DFT results

With r2SCAN, we obtain for orthorhombic WRuIrCo (Pmmm) (-1.5% uniaxial strain along [100]) a density of states within about 0.2 eV of the Fermi level of 0.479 states/eV per atom and a mean Fermi velocity of 4.989 10⁵ m/s.
With PBEsol, we obtain for tetragonal potassium disilicate (I41/a) a mean electron effective mass of 0.52 electron masses.
With r2SCAN, we obtain for tetragonal TlYTe2 (I4/mcm) a formation energy of -1.05 eV per atom.
With PBEsol, we obtain for trigonal GeTaCSn (P3m1) a volume of 19.0 Å³ per atom.